DFT results

compound & symmetry & case & theory & surface formation energy [J/m2] \\
\hline
Cs$_4$BaI$_6$ (cesium barium iodide) & R$\bar{3}$c, no. 167 & (01$\bar{1}$2)-oriented surface & r²SCAN & 0.14 \\